Computed values

- intermetallic Sc3Cu (Pm-3m): LAK (remark: doubtful: it includes the strain energy of another functional's geometry) formation energy per atom 0.08 eV/atom
- lithium aluminum oxide LiAlO2 (R3m): vdW-DF2 formation energy per atom -2.91 eV/atom [lab value: LiAlO2 (phase not stated): formation enthalpy -284.5 kcal/mol, or -3.084 eV/atom]
- barium iridium copper oxide Ba2IrCuO6 (Fm-3m): PBEsol formation energy per atom -1.61 eV/atom
- ordered Ge0.5Si4.5C (P3m1): rev-vdW-DF2 formation energy per atom 0.57 eV/atom
- Mg2Y3Sn (P-3m1): PBEsol formation energy per atom -0.38 eV/atom
- Cu2 Hg1 Se2 Sn1 Te2 (P1), P1 order with 50% unlike pairs: SOGGA (remark: doubtful: it includes the strain energy of another functional's geometry) formation energy per atom -0.11 eV/atom
- CeSc2In3 (P4/mmm): OFR2 (remark: doubtful: it includes the strain energy of another functional's geometry) formation energy per atom -0.47 eV/atom
- intermetallic NbCu2Co (P4/mmm): PET-OMat-S (machine-learned potential) formation energy per atom 0.16 eV/atom
- titanium chromium manganese oxide TiCr2MnO8 (Cm): HSE06 (remark: doubtful: it includes the strain energy of another functional's geometry) formation energy per atom -2.07 eV/atom
- Ge1 Ni1 O3 (R32): r²SCAN+rVV10 formation energy per atom -1.60 eV/atom
- MoAl5 (P321): HSE06 formation energy per atom -0.27 eV/atom
- iron thallium boride Fe3Tl2B2 (Cmmm): PBEsol formation energy per atom 0.20 eV/atom